Within optB88-vdW//rev-vdW-DF2, the CH3C(CH3)OH/Ru(0001) adsorption system (remark: the same calculation in rev-vdW-DF2 missed its lab check) is found to have an energy of formation from CH4(g), H2O(g) and H2(g) of 1.68 eV. Within r2SCAN+rVV10//rev-vdW-DF2, Hf(HI)NI on Hf/N-terminated HfN(100) (remark: the same calculation in rev-vdW-DF2 missed its lab check; the program warned about an electronic state) is found to have an energy of formation from Hf(s), HI(g), NH3(g) and H2(g) of -3.75 eV. CHCHCCCHCH adsorbed at the (011) face of IrSi with Si termination (axis convention b < a < c) was studied in rev-vdW-DF2 (remark: this method missed its lab check), where its formation energy relative to CH4(g) and H2(g) equals 6.83 eV. AlH(N(CH3)2) adsorbed on Al-terminated θ-CuAl2(001) was studied in rev-vdW-DF2 (remark: this method missed its lab check), where its energy of formation from Al(s), CH4(g), NH3(g) and H2(g) equals 0.40 eV. Cl on O's site in amorphous In-Zn oxide (In:Zn = 2:1) (at an O site originally bonded to In at 2.07 Å, In at 2.15 Å, In at 2.23 Å, In at 2.52 Å, Fermi level at the conduction band minimum, against ½Cl2 and ½O2) was studied in DD-PBE0 (remark: a learned potential made the glass; not checked against measurements; one site in one model; includes a lasting rearrangement of the glass), where its formation energy in charge state +1 equals 1.23 eV. the Mo adatom on the bcc Mo(110) surface (larger surface supercell with 126 sites in total, non-reconstructed) was studied in RPBE (remark: not checked against measurements), where its energy of formation relative to the bulk equals 0.99 eV. the N_O defect in melt-quenched amorphous InGaZnO4 (quench rate: 270 K/ps) (O site coordinated by one Ga (1.83 Å), one Zn (2.02 Å) and two In (2.14, 2.21 Å) in the pristine host, Fermi level at CBM, relative to ½N2 and ½O2) was studied in HSE06 (remark: a learned potential made the glass; not checked against measurements, and a related check on crystals missed; a single hole may be bound too weakly; one site in one model), where its formation energy in charge state 0 equals 5.07 eV. N on O's site in amorphous In-Ga-Zn oxide (In:Ga:Zn = 3:2:1) (at an O site originally bonded to Ga at 1.88 Å, Zn at 1.98 Å, In at 2.36 Å, In at 2.58 Å, Fermi level at the conduction band minimum, against ½N2 and ½O2) was studied in HSE06 (relaxed in HSE06) (remark: a learned potential made the glass; not checked against measurements, and a related check on crystals missed; one site in one model), where its formation energy in charge state 0 equals 4.43 eV and its formation energy in charge state -1 equals 3.29 eV. oxygen vacancy (V_O) close to the interface between amorphous SiO2 and amorphous InGaZnO4 (0.3 Å into the amorphous SiO2 from interface 1, at a site bonded to 1 In + 1 Si + 1 Zn, Fermi level at the VBM of amorphous InGaZnO4, against O2 molecules) was studied in HISS (remark: one site in one model; a nearby site is lower; a lower state of another sort isn't counted; not converged with the cell's size; not checked against measurements), where its defect formation energy in charge state +2 equals -1.24 eV. SiH3SiH2 on the (111) surface of iridium precovered with 13.6 fluorine atoms per nm² (supercell area of 1.03 nm²) was studied in rev-vdW-DF2 (remark: this method missed its lab check on clean surfaces), where its formation energy relative to SiH4(g) and H2(g) equals -2.19 eV. adsorbed SiCl2F on Si-terminated tetragonal MoSi2(112) was studied in RPBE//rev-vdW-DF2 (remark: the same calculation in rev-vdW-DF2 missed its lab check), where its formation energy (gas-phase reference states: HF, SiH4, HCl, H2) equals -3.04 eV. V_O in a-In-Ga-Zn-O (In:Ga:Zn = 2:1:1) (O site with 3 In + 1 Zn neighbours, averaged over 6 sites, EF = CBM, ½O2 reference) was studied in HSE06 (remark: a learned potential made the glass; not checked against measurements; some of its traps are shallow in r2SCAN, and may ionise in a larger cell), where its formation energy in charge state 0 equals 3.40 eV.